Calculated properties

Formula & Space group & Case & measured & Theory & Calculated E_gap [eV] \\
\hline
Al2CuIr & P4/mmm, no. 123 & using the CoCuAl2 cell parameters & - & PBE & 0.00 \\
Zr2SrBaO6 & Cmcm, no. 63 & - & - & r²SCAN & 3.94 \\
ZnO & P42/mnm & - & ZnO (hexagonal): band gap = 3.3 eV (298 K, direct, approximate) & HSE06@PBE & 2.56 \\
LuAgSe2 & P212121 & - & - & HSE06 & 2.11 \\